{"compound": "Si(100)-(2×1) with the dangling bond of every dimer atom saturated by one H", "system": "Ni atom (in C10H10Ni; bonded to 8 C) of reacted NiCp2 (inserted into a surface Si-Si bond), coverage = 0.85/nm2", "method": "PBEsol ΔSCF on r2SCAN+rVV10 geometries", "remark": "not checked against measurements; other products may be lower; less sure for a transition metal in a compound", "nickel 2p3/2 core-electron binding energy shift (ΔCEBE) from Ni bonded to 4 C in gaseous Ni(CO)4 [eV]": -3.60}
{"compound": "bare NiSi(010), in the setting Pnma, whose b is the shortest axis", "system": "surface Ni atom (bonded to 4 Si, and to Cl of the adsorbate; 0.2 Å above the adsorbate-free surface's top heavy atom) beside intact adsorbed SnCl4, coverage 0.89 per nm²", "method": "RPBE ΔSCF on r2SCAN+rVV10 geometries", "remark": "its lab check passed, but had no case like this; the thin slab distorts; the surface is metastable, as it has a lower form; partly dissociated, with a bond stretched by over 18%; at best metastable, as a reacted form is lower", "Ni 2p3/2 BE shift from the substrate signal [eV]": -0.80}
{"compound": "clean (100) surface of nickel", "system": "surface Ni atom (bonded to 8 Ni; level with the surface's top heavy atom; one of 16 alike)", "method": "PBEsol ΔSCF on r2SCAN+rVV10 geometries", "remark": "about the mean of a spin-split line", "Ni 2p3/2 BE shift from the substrate signal [eV]": -0.58}